Calculated properties

LDA gives LaPTe₃ (space group P2₁/m) a volume of 28 Å^3/atom.

PBEsol gives SiGe₁₁ (space group P3m1) a volume of 23 Å^3/atom.